Rh2In3 (P-3m1, no. 164) | HSE | enthalpy of formation -0.5 eV atom⁻¹
Pb3CdSe4 (R-3m) | optB88-vdW (remark: doubtful: it includes the strain energy of another functional's geometry) | enthalpy of formation -0.6 eV atom⁻¹
Hf6Co4Cu5Au (Amm2, no. 38) | OFR2 | average DOS within approximately ±0.4 eV of the Fermi level 0.710 states/eV per atom
Ba2SrLu4O9 (R32, no. 155) | r²SCAN | cell length a 5.973 Å | cell length c 24.87 Å | ρ_calc 7.822 g/cm3 | average nearest-neighbour interatomic distance 2.264 Å | shortest Ba–X distance (X in the first shell) 2.743 Å | distance from Ba to its farthest first-shell neighbor 2.779 Å
AlNbCN (C2/m, no. 12) | r²SCAN | average Al-site bond length (6 nearest neighbors) 2.144 Å
Hf2Mo2TiO10 (R3m, no. 160) | GGA-PBEsol | net magnetic moment μ 0.3 μ_B/atom
Ru2HfGe2 (I4/mmm, no. 139) | DFT-LDA | average DOS within approximately ±0.2 eV of the Fermi level 0.365 states/eV per atom
Cs2NaAlI6 (P-3m1) | DFT-LDA | atomic volume 38 Å3/atom
LiZr4TiGe4 (P4/m, no. 83) | SevenNet-l3i5 (machine-learned potential) | bulk modulus K 114 GPa
Ti2Cu4Ni2B (I4/mmm, no. 139) | r²SCAN | lowest zone-centre optic mode frequency (negative when imaginary) -64.17 cm-1
ZrFeSi (P4/nmm, no. 129), constrained to the LuFeSi lattice | HSE | average DOS within approximately ±0.2 eV of the Fermi level 0.297 states/eV per atom | modulus of rigidity (Hill average) 80.04 GPa | E_Hill 188.4 GPa | elastic stiffness c11 226.5 GPa | elastic stiffness c12 42.61 GPa | elastic stiffness c13 46.59 GPa
CB4Cl6O (R3m, no. 160), at 1 gigapascals | DFT-LDA (remark: doubtful) | harmonic mean of the directional hole effective masses 5.880 m₀